Simulation summary

We ran DFT (r2SCAN) on the bcc-Mo(110)/B1-TiN(001)/bcc-Mo(110) trilayer with 2 atomic layers of TiN (layers given from bottom to top, coincidence supercell of 7:5:7 surface cells, strain ≤ 2.6%, close-packed directions rotated by 9° then 9° from one crystal to the next) (remark: this method missed its lab check; an idealized interface) and found that its work of adhesion (between the TiN and the upper Mo) is 2.69 J/m².